Calculated properties

| Compound | Space group | Case | Functional | min. optical phonon freq. at Γ (imag. as negative) [cm⁻¹] |
|---|---|---|---|---|
| NiSi₂ | Fm3̄m, cubic | uniaxially strained by -2% along [110] | PET-MAD-S 1.6 (machine-learned potential) | 320.1 |